| crystal | space group | theory | m$_e$* [m0] |
|---|---|---|---|
| Ba2CdO3 | I4/mmm | HSE06 | 0.39 |